Calculated properties

| formula | space group | system | functional | remark | formation energy E_f [eV] |
|---|---|---|---|---|---|
| Sc2HfZr4Ti | P4/mmm | neutral O interstitial, 32-atom cell, from the pure elements | r2SCAN meta-GGA | - | -6.2 |
| In5GaP4Sb2 | No. 21 | neutral Sb_In (site 1 of 3), pure-element reservoirs, 24-atom supercell | SevenNet-l3i5+D3(BJ) (machine-learned potential) | - | 1.0 |
| YGaI4 | No. 12 | neutral Vac_I (next to 2 Ga and 1 Y), pure-element reservoirs, 36-atom supercell | HSE06 hybrid DFT | doubtful: it includes the strain energy of another functional's geometry | 2.9 |
| PdAu9Ag2 | No. 123 | neutral Pd_Ag, pure-element reservoirs, 24-atom supercell | DFT-LDA | doubtful: it includes the strain energy of another functional's geometry | 0.0 |